Simulation summary

With ωB97M-V on a saddle from the learned potential OrbMol-v2, we obtain for the gas-phase oxidative addition Ru(C2H5)Cp(CO) + H2 → RuH2(C2H5)Cp(CO) (remark: not checked against measurements; DFT didn't confirm this saddle) a transition-state electronic energy relative to the separated reactants (singlet path, step 2 of 2) of -52.4 kJ/mol.
Calculations on the gas-phase protolysis MoH2Cp2 + N2H4 → MoH(NH2NH)Cp2 + H2 with PW6B95-D3(BJ) on a saddle from the learned potential OrbMol-v2 (remark: not checked against measurements; DFT didn't confirm this saddle) yield a transition-state electronic energy relative to the separated reactants (singlet path, step 2 of 2) of 220.0 kJ/mol.
With PW6B95-D3(BJ) on a saddle from the learned potential OrbMol-v2, we obtain for the gas-phase oxidative addition Ru(PhEt) + SiH4 → RuH(PhEt)(SiH3) (PhEt: ethylbenzene) (remark: not checked against measurements; DFT didn't confirm this saddle) a transition-state electronic energy relative to the separated reactants (singlet path) of 33.9 kJ/mol.
With PW6B95-D3(BJ) on a saddle from the learned potential OrbMol-v2, we obtain for the gas-phase proton-transfer reaction TaI5 + HCOOH → Ta(HCOO)I4 + HI (remark: not checked against measurements; DFT didn't confirm this saddle) a transition-state electronic energy relative to the separated reactants (singlet path) of -11.5 kJ/mol.
With PW6B95-D3(BJ) on a saddle from the learned potential OrbMol-v2, we obtain for the gas-phase protolysis IrF6 + HCl → IrClF5 + HF (remark: not checked against measurements; DFT didn't confirm this saddle; strong spin-orbit coupling is left out) a transition-state electronic energy relative to the separated reactants (quartet path, step 1 of 2) of 20.4 kJ/mol.
With r2SCAN-D4 on a saddle from the learned potential OrbMol-v2, we obtain for the gas-phase protolysis RhCp(CO)2 + HCl → RhCl(CO)2 + CpH (remark: not checked against measurements; DFT didn't confirm this saddle) a transition-state electronic energy relative to the separated reactants (singlet path) of 64.9 kJ/mol.
Calculations on the silylation channel of the gas-phase RhCl3 + SiH4 reaction leading to Rh(SiH3)Cl2 + HCl with PW6B95-D3(BJ) on a saddle from the learned potential OrbMol-v2 (remark: not checked against measurements; DFT didn't confirm this saddle; a ground state's spin is unsure) yield a transition-state electronic energy relative to the separated reactants (singlet path, step 1 of 2) of -65.2 kJ/mol and a transition-state electronic energy relative to the separated reactants (singlet path, step 2 of 2) of -87.9 kJ/mol.
Calculations on the insertion NiCl2(g) + SiH2(g) → Ni(SiH2Cl)Cl(g) with r2SCAN-D4 on a saddle from the learned potential OrbMol-v2 (remark: not checked against measurements; DFT didn't confirm this saddle) yield a transition-state electronic energy relative to the separated reactants (singlet path) of 51.9 kJ/mol.